Simulation summary

At the r²SCAN level, Sc4As3Te (Cmmm) (anion: As) shows a reaction energy for hydrolysis to AsH3 of -1.40 eV per H₂O.
According to r²SCAN, Ni2As (Cmc21) (anion: As) has a reaction energy for hydrolysis to AsH3 of 0.48 eV per H₂O.